First-principles data

compound & space group & theory & result \\
\hline
rhombohedral Pb$_{2}$GeI$_{6}$ & R-3m & r2SCAN+rVV10 & energy above the ground-state hull 12 meV/atom; cohesive energy 2.69 eV per atom; theoretical density 5.77 g/cm^3; ΔE$_{f}$ with SOC -0.517 eV per atom \\
monoclinic Rb$_{2}$AgHCl$_{6}$ & P2$_{1}$/c & r2SCAN+rVV10 & CBM effective mass 2.50 m₀ \\
tetragonal Rb$_{2}$CeBr$_{2}$Cl$_{4}$ & I4/mmm & r2SCAN+rVV10 & ΔE$_{f}$ -2.21 eV per atom \\
Y5PtAu4 & P4/mmm & r²SCAN & plasma frequency ω$_{p}$ 5.07 eV; square root of the mean-square Fermi velocity 6.32 ×10⁵ m/s; ρ$_{0λ}$ product 12.8 ×10⁻¹⁶ Ω m²; plasma frequency along the direction where it is lowest 4.45 eV; ω$_{p}$,max 5.35 eV; product of resistivity and electron mean free path along the most favourable axis 11.4 ×10⁻¹⁶ Ω m² \\